Computed values

hafnon (hafnium orthosilicate), vanadium dopant on a hafnium site, lowest formation energy configuration for each q | DD-r2SCAN (remark: the supercell may bias an open shell's anisotropy; not checked against measurements) | min eig(Pij), elastic dipole tensor, q = -2, EF − E_VBM = 0 (positive for expansion) 6.0 eV | elastic dipole P_mid (intermediate eigenvalue, positive for outward expansion of the crystal), charge -2, EF = VBM 7.5 eV | most positive principal value of the elastic dipole tensor for charge state -2, Fermi level pinned at the VBM (positive for an expansive defect) 14.1 eV
the reaction SiCl4* → SiCl3* + Cl* on Si-terminated Mo3Si(110) precovered with 8.9 C per nm², 1.35 nm² cell | harmonic transition-state theory on rev-vdW-DF2 (remark: this method missed its lab check on clean surfaces' barriers; the surface itself rearranges; may include a further rebuilding of the surface; a lower path may have been missed) | log10(kf/s⁻¹) at 200 °C 6.8 | log10(kf/s⁻¹) at 300 °C 7.7 | log10(kf/s⁻¹) at 400 °C 8.4 | log10(sr) at 300 °C, with sr the reactive sticking coefficient without blocking by the layer -4.5
HfC (Fm-3m), B trapped at a vacancy of C, B next to 6 Hf | PBEsol on rescaled r2SCAN geometries (remark: not checked against measurements) | ZPE-uncorrected E_bind(B_i–vacancy) with attraction taken as positive 2.74 eV | B–vacancy binding energy (relative to interstitial B, positive for attraction, with r2SCAN ZPE correction) 2.76 eV
O3 adsorbed on bare 4H-SiC(11-20), coverage 0.93 per nm², reacted: split into 3 × O (on Si), 2 O-O bonds opened | HSE06-D3//r2SCAN+rVV10 (remark: the same calculation in r2SCAN+rVV10 missed its lab check; other products may be lower) | reactive adsorption energy from the gas (negative if exothermic) -9.90 eV
AlN(0001) with 75% of the surface Al atoms terminated by NH2 and 25% by NH3, after adsorption of 8.0 HCl/nm², surface unit cell of 1.00 nm² | r2SCAN+rVV10 (remark: from a provisional projection; the polar slab has an unscreened field) | mean H-N ICOHP for added hydrogen bonded to 1 N -8.37 eV | mean ICOBI per H–N bond, added H with 1 N neighbours 0.77
ZnTe (F-43m) with Na on 6.25% of the Zn sites (1.1×10²¹ cm⁻³), periodic array of neutral dopants, at the undoped r2SCAN+rVV10 lattice, no spin-orbit coupling | TASK on r2SCAN geometries (remark: not checked against measurements) | ΔE_VBM (doped minus undoped, host cores aligned) 0.114 eV | remaining spectral weight at the top of the valence band 94 % | Na character of the VBM 0.1 % | ΔEC on doping (host-core aligned) 0.155 eV | unfolded spectral weight of the conduction band minimum 86 % | Na-projected weight of the conduction-band edge 0.0 %
B3-type GaN with cation-site occupancies of 25% Zn and 25% Sn, 0 GPa, Ga24Zn12Sn12N48 quasirandom supercell, single configuration | GGA-PBEsol (remark: not checked against measurements) | total energy relative to the wurtzite structure -0.6 meV per formula unit
bare RuAl(110), surface Ru atom (bonded to 6 Al and 4 Ru, and to N of the adsorbate; 0.1 Å above the adsorbate-free surface's top heavy atom) beside intact adsorbed EtNH2, coverage 1.00 per nm² | r2SCAN ΔSCF on r2SCAN+rVV10 geometries (remark: its lab check passed, but had no case like this; its calibration, in a metal, may not carry over) | binding energy of the Ru 3d5/2 photoemission line (zero at the Fermi level, calibrated using one measured line) 278.88 eV